DFT results

Calculations on a single interstitial In atom in a-W<sub>64</sub>B<sub>20</sub>N<sub>16</sub> (relaxed from the largest voids, site-averaged) with DFT (r2SCAN) (remark: a learned potential made the glass) yield a Bader charge of In (at the easiest hop's saddle) of 0.33 e, a Bader volume of In (at the easiest hop's saddle) of 15.8 Å³, a magnetic moment of In (at the easiest hop's saddle) of 0 μB and a distance from In to its nearest atom (at the easiest hop's saddle) of 2.24 Å.

Calculations on In<sub>Ta</sub> in TaSi<sub>2</sub> (space group P6<sub>2</sub>22, #180) with DFT (r2SCAN) yield a Bader charge of In of 0.62 e, a magnetic moment of In of 0 μB, a relaxation volume of 7.9 Å³, a shortest In-Si distance of 2.69 Å and a shortest In-Ta distance of 3.23 Å.